formula; case; functional; remark; result
SiH(CH3)3* → Si(CH3)3* + H* on Ru(0001) precovered with 5.9 CH3/nm²; slab area 1.02 × 10⁻¹⁴ cm² per cell; RPBE//rev-vdW-DF2; "an adsorbed state may be short-lived; the reactant is unbound in this method, so this means little"; transition-state energy relative to the adsorbed reactant 0.77 eV
corundum (Al2O3); C_O–Cu_i pair, charge +1, spin 1, about C1 symmetry, nucleus: Cu with 1 C at 1.89 Å, 5 O at 1.98 to 2.11 Å and 2 Al at 2.21 to 2.27 Å, part of the defect, 1.89 Å from the atom with the most spin; r2SCAN on HSE06 geometries; "transition-metal guests' couplings missed their lab check; the orbital term is left out, and may be large"; anisotropic part (A∥ − A_iso)/2 of the ⁶³Cu hyperfine interaction 102 MHz
ferroelectric Pca2_1 ZrO2(111) film sandwiched between Ru(0001) electrodes under short-circuit conditions; 10-cation-plane film, Ru (hcp) strained to match, abrupt contacts, single-domain state, P vs. cubic fluorite; LDA on r2SCAN+rVV10 geometries; not checked against measurements; Ez in the film (+z along the out-of-plane polarization) 0.8 MV/cm
amorphous GeO2; reaction Ge-O + HBr → Ge-Br + H-O of one molecule with one Ge-O bond, at one 1.74 Å bond picked for a low product, with the attacked Ge bonded to 4 O, and the leaving O to 2 Ge at an angle of 136° to the bond; PBE0-D3(BJ) on r2SCAN+rVV10 geometries; "barely checked against measurements; a learned potential made the glass; probably about 0.2 eV too low, to judge by coupled cluster on molecules; the attacked bond doesn't fully break"; "energy of the transition state with respect to the separated reactants (free molecule and glass) 0.18 eV; ETS − E(lowest state of the molecule beside the bond) 0.62 eV"
aqueous [Ti(C6H4O2)2(OH)(H2O)]⁻; "distorted octahedral, singlet, ligand bound by 4 phenolic O; ligand, in any protonation state: catecholate"; B3LYP-D4/C-PCM with no outer waters; -; harmonic wavenumber of the highest-frequency mode 3826 cm^-1
indium gallium oxide (amorphous, 1 In per 1 Ga); "O atom (bonded to 1 In and 2 Ga; 2.52 Å from the defect) at an O vacancy holding one H (charge +1; as H on metal; the missing O was bonded to 1 In and 2 Ga; nearest metals Ga at 1.6 Å, In at 2.2 Å, Ga at 2.8 Å, In at 3.4 Å and Ga at 3.6 Å)"; LAK on r2SCAN geometries; "such values missed their lab check; a learned potential made the glass; includes a lasting rearrangement of the glass"; ¹⁷O C_Q 5.86 MHz
amorphous In-Ga-Zn oxide (In:Ga:Zn = 5:1:3); O atom (bonded to 4 In and 1 Zn at 2.17 to 2.51 Å), defect-free, quenched sample 5; HSE06 on r2SCAN geometries; "such values missed their lab check; a learned potential made the glass; the sign means little, as η is near 1"; ¹⁷O C_Q -1.65 MHz
unsupported (111) nanosheet comprising 5 cationic layers of m-Hf0.5Zr0.5O2 (P21/c); layer-by-layer Hf/Zr alternation, 4 O per surface exchanged for F (2 F per O) in a 49 Å² cell; r2SCAN+rVV10; not checked against measurements; "tensile surface stress along the 7.29 Å in-plane lattice vector (compression negative) -0.20 N/m; surface stress τ transverse to the 7.29 Å unit-cell edge (τ > 0 tensile) 1.61 N/m; absolute in-plane shear surface stress parallel to the 7.29 Å cell edge 0.88 N/m"